{"formula": "amorphous In-Ga-Zn oxide (In:Ga:Zn = 1:3:2)", "case": "Ga atom (bonded to 4 O; 3.12 Å from the defect) at interstitial H (charge -1; as H on metal; nearest metals In at 1.9 Å, Ga at 1.9 Å, Zn at 2.0 Å, Ga at 3.1 Å and Ga at 3.3 Å)", "xc": "HSE06 on r2SCAN geometries", "remark": "such values missed their lab check; a learned potential made the glass; usually not the lowest form at this charge", "quadrupole interaction constant C_Q of the ⁷¹Ga nucleus [MHz]": 15.6}
{"formula": "aqueous oxidation of the Si-H bond of Si(OH)3-H by peracetic acid with HF", "case": "3 further explicit waters, etchant at 1 mol/L, its parts already together, multistep oxidation", "xc": "r2SCAN-D4/SMD//B3LYP-D4", "remark": "this method missed its lab check; the change with temperature is unreliable", "base-10 logarithm of the per-bond Eyring rate in s⁻¹ at 80 °C and a pre-associated etchant concentration of 1 mol L⁻¹": 3.3}